DFT results

Task: estimate the LDA on rescaled PBEsol geometries result for the [010] step on the (100) surface of Rh (No. 225) (unreconstructed, monatomic step, from vicinal (501), terrace width 9.4 Å) (remark: such dipoles came out smaller than the few measured ones).
Answer: step-edge dipole p_step per unit cell along the step (positive if the work function drops) 0.225 D

Task: estimate the detailed balance with unit sticking on rev-vdW-DF2 result for BH3 adsorbed on the Ir(211) surface (remark: this method missed its lab check on binding energies; some starts fell apart, so it may be short-lived).
Answer: log₁₀ of the desorption rate coefficient in s⁻¹ at 200 °C -9.8, log₁₀ of the desorption rate coefficient in s⁻¹ at 300 °C -5.3 and log₁₀ of the desorption rate coefficient in s⁻¹ at 400 °C -2.1

Q: What does r²SCAN on r²SCAN+rVV10 geometries give for the reaction Si-O + H2O → Si-OH + H-O of one molecule with one Si-O bond in amorphous SiOₓ with x = 1.5 (modelled as Si44O66) (at one 1.63 Å bond picked as typical, with the attacked Si bonded to 4 O, and the leaving O to 2 Si at an angle of 156° to the bond) (remark: not checked against measurements; the glass is a bond-switching model)?
A: The energy of the unreacted molecule adjacent to the bond vs. the isolated molecule and guest-free glass is -0.27 eV.

Task: estimate the r²SCAN+rVV10 result for Mo(C6H6)2 adsorbed on hydroxylated m-ZrO2(-111) with 4.5 bridging OH/nm² (1.33 nm² periodic slab model).
Answer: dipole moment change per cell upon adsorption (positive end outward = positive) 0.24 e Å, ΔE_ZPE of adsorption 0.02 eV and adsorption entropy ΔS_ads at 250 °C and 1 bar, harmonic approximation -162 J/(mol K)

Q: What does ωB97M-V//ωB97X-D3(BJ) give for the gas-phase dissociative electron attachment e⁻ + ZnF(acac) → Zn(acac)⁻ + F (acac: acetylacetonato) (remark: not checked against measurements)?
A: The thermodynamic energy threshold E_thr at 0 K is 3.94 eV.

Q: What does RPBE on r²SCAN+rVV10 geometries give for one Sc atom on an ideal, vacancy-free GaS ML membrane (freestanding) (remark: the same calculation in r2SCAN+rVV10 missed its lab check; a lower state that displaces an atom of the sheet isn't counted)?
A: The adsorption energy at the most stable site, relative to the isolated atom (positive = bound) is 2.14 eV.

Task: estimate the HSE06 on r²SCAN geometries result for an O atom (bonded to 2 In and 1 Zn at 1.96 to 2.07 Å) in a-InGaZnO4 at a low density of 5.53 g/cm³ (defect-free quenched configuration #7) (remark: such values missed their lab check; a learned potential made the glass).
Answer: ¹⁷O quadrupole coupling C_Q (eQV_zz/h) -3.72 MHz

Q: What does PBE0-D3(BJ)//ωB97X-D3(BJ) give for gaseous AsH(iPr) (name: hydrido(isopropyl)arsenic) (remark: not checked against measurements)?
A: The ionization energy without geometry relaxation is 8.39 eV, the adiabatic ionization energy (rearranged cation) is 7.73 eV, the electron affinity (vertical) is 0.88 eV, the AEA is 0.97 eV and the vertical electron detachment energy of the anion is 0.96 eV.

Q: What does HISS give for a vacant B site in c-BAs (net magnetization 1 μB (q = -2), 0 μB (q = -3))?
A: The ΔQ in the one-dimensional configuration coordinate diagram (-2/-3) is 1.29 amu^½ Å and the largest single-atom relaxation between charge states -2 and -3 is 0.05 Å.

Q: What does scalar-relativistic PBE0 give for an isolated pair of neutral Be and Rb atoms (lowest electronic state found, relative to the separate atoms) (remark: not checked against measurements)?
A: The interatomic potential energy U(r) at r = 1.4 Å is 10.62 eV, the interatomic potential energy U(r) at r = 1.5 Å is 7.918 eV, the interatomic potential energy U(r) at r = 1.6 Å is 6.124 eV, the interatomic potential energy U(r) at r = 1.8 Å is 3.936 eV, the interatomic potential energy U(r) at r = 2 Å is 2.482 eV and the interatomic potential energy U(r) at r = 2.2 Å is 1.503 eV.

Task: estimate the LAK result for ZrAu3 (No. 59) (r2SCAN-optimized geometry with lattice parameters a < c < b).
Answer: ⟨vF⟩ 5.40 ×10⁵ m/s

Q: What does r²SCAN on r²SCAN+rVV10 geometries give for the reaction Si-O + HCl → Si-Cl + H-O of one molecule with one Si-O bond in amorphous SiO2 (OH/Si = 1/6, modeled as Si36O75H6) (one bond selected for low E_product, r = 1.61 Å, θ(Si–O–Si) = 141°, nearest neighbors of attacked Si: 4 O, of leaving O: 2 Si) (remark: the same calculation in r2SCAN+rVV10 missed its lab check on reaction energies; the glass is a bond-switching model)?
A: The overall reaction energy from the free gas molecule and guest-free glass to the product (negative if downhill) is 0.03 eV.

Q: What does optB86b-vdW give for a stack of MoS2, WS2 and WS2 (bottom to top) in AbA BaB CbC stacking (sites labeled bottom to top, uppercase for anions and lowercase for cations, strained to the same lattice parameter) (remark: not checked against measurements)?
A: The a is 3.166 Å, the areal binding energy per interlayer interface is 25.11 meV/Å², the electrostatic potential step Δφ across the slab (vacuum above minus below) is 91.3 mV and the out-of-plane polarization P_2D (positive upward) is 0.808 pC/m.

Q: What does transition-state theory on rev-vdW-DF2//r²SCAN+rVV10 give for the reaction C5H5* → C5H4* + H* (ligand's decomposition on a metal; following CpH → C5H5* + H) on Mo(110) clean surface (1.12 nm² simulation cell)?
A: The lg(k/s⁻¹) at 100 °C is 3.3, the lg(k/s⁻¹) at 200 °C is 5.5, the lg(k/s⁻¹) at 300 °C is 6.9 and the lg(k/s⁻¹) at 400 °C is 7.9.

Task: estimate the scalar-relativistic CCSD(T) result for a free pair of neutral boron and lanthanum atoms (lowest electronic state found, relative to the separated-atom limit) (remark: not checked against measurements).
Answer: interatomic potential energy U(r) at r = 1.1 Å 35.51 eV, interatomic potential energy U(r) at r = 1.2 Å 21.82 eV, interatomic potential energy U(r) at r = 1.3 Å 13.14 eV, interatomic potential energy U(r) at r = 1.4 Å 7.672 eV, interatomic potential energy U(r) at r = 1.5 Å 4.102 eV and interatomic potential energy U(r) at r = 1.6 Å 1.671 eV

Task: estimate the r²SCAN result for an O atom (bonded to 1 In and 2 Ga; 2.69 Å from the defect) at interstitial H (charge -1; as a hydroxyl; nearest metals Ga at 2.3 Å, Zn at 2.3 Å, In at 2.6 Å, Ga at 2.8 Å and Ga at 3.0 Å) in amorphous phase of In-Ga-Zn-O with 1:2:1 cation stoichiometry (remark: not checked against measurements; a learned potential made the glass; it may ionize in a larger cell; metals trap two of the electrons, and in HSE06 such forms are almost never as stable as charge +1; without the cell's charged background, about 0.2 eV higher per unit of positive charge; with the core hole its sign may differ).
Answer: initial-state ΔBE(O 1s) vs. the O mean in the defect-free film -0.06 eV and ΔEB(O 1s, initial state) with respect to the same site in the defect-free cell 0.11 eV

Q: What does harmonic transition-state theory on RPBE//rev-vdW-DF2 give for the reaction Ni(CH2CHCH2)(Cp)* → Ni(CH2CCH2)(Cp)* + H* on Si-terminated NiSi2(111) (remark: only an estimate, as no saddle converged)?
A: The log10 k_fwd (s⁻¹) at 200 °C is 3.8, the log10 k_fwd (s⁻¹) at 300 °C is 5.6, the log10 k_fwd (s⁻¹) at 400 °C is 6.8, the log10 of the reverse rate constant in s⁻¹ at 300 °C, per site at unit coverages is 3.9 and the common logarithm of the reaction probability per molecule striking the surface from the gas at 300 °C is -9.2.

Q: What does RPBE//rev-vdW-DF2 give for the reaction TiCl4* + H* → TiCl3* + HCl* on Si-terminated C49-TiSi2(021) (axes a < c < b) (remark: the path may rise further; only an estimate, as no saddle converged; the top lies below the separated reactants or products)?
A: The activation energy Ea (reference: reactants adsorbed separately) is 0.65 eV.

Q: What does HSE06 on r²SCAN geometries give for an O atom (bonded to 2 In and 2 Zn; 3.52 Å from the defect) at an O vacancy (charge +2; the missing O was bonded to 3 In and 1 Zn; nearest metals In at 2.4 Å, In at 2.5 Å, Zn at 2.7 Å, In at 2.9 Å and Zn at 3.1 Å) in amorphous phase of In-Ga-Zn-O with 5:1:6 cation stoichiometry (remark: such values missed their lab check; a learned potential made the glass)?
A: The ¹⁷O quadrupole coupling C_Q (eQV_zz/h) is 2.91 MHz.

Task: estimate the B3LYP-D4/C-PCM result for the first transition state in the aqueous cleavage of the Si-O bond of Si(CH3)(OH)2-OSiH3 (a cluster model of a low-k organosilicate) by H3PO4 with H3O⁺ (3 further explicit waters, etchant at 1 mol/L, its parts already together, associative path; at this point: Si-O forms and H transfer).
Answer: r(Si–O_leaving) 1.683 Å, magnitude of the imaginary vibrational frequency 86 cm-1, Si···O distance for the bond being formed 2.229 Å and angle of the bond being formed to the leaving-group bond 173 °

As measured, GaN (P63mc) has a defect level above the valence band of 1.8 eV (for Mn, acceptor ionization energy) and a defect level below the conduction band of 1.9 eV (film, for Mn, acceptor, optical absorption threshold).
Task: estimate the DD-RSH-CAM result for Ga-site Mn in GaN (remark: less sure for a partly filled d or f shell; this method missed its lab check).
Answer: donor level (+/0) above Ev 0.76 eV, donor level (+/0) below Ec 2.87 eV, acceptor level (0/−) above Ev 1.59 eV and acceptor level (0/−) below Ec 2.05 eV

Q: What does LDA give for ZrO2 (polar orthorhombic, No. 29) doped with Ga and Nb on 6.25% and 6.25% of the cation sites respectively (cell relaxed to zero stress, single Zr28Ga2Nb2O64 SQS, all units switched together via the tetragonal structure) (remark: the same calculation in r2SCAN+rVV10 missed its lab check; real films switch at far lower fields)?
A: The Ec,int from the path's maximum slope, forward direction is 7.1 MV/cm and the homogeneous-switching coercive field from the path's steepest slope, backward is 7.1 MV/cm.

Q: What does PBE0-D3(BJ)//ωB97X-D3(BJ) give for the gas-phase abstraction reaction of H atoms with TiCl4 to give TiCl3 and HCl (remark: the same calculation in ωB97M-V missed its lab check on activation energies)?
A: The ΔH‡ (298 K, doublet path, vs. separated reactants) is 18.5 kJ mol⁻¹.

Task: estimate the PBEsol ΔSCF on r²SCAN+rVV10 geometries result for an O atom (bonded to C and Si) of intact adsorbed SiPh(OMe)3 on hydroxylated monoclinic HfO2 (-111) facet with 2.3 terminal OH and 2.3 μ-OH groups per nm² (surface coverage 0.76 nm⁻²) (remark: not checked against measurements).
Answer: core-level O 1s binding-energy shift (relative to O bonded to C and Si in gaseous SiPh(OMe)3) -1.24 eV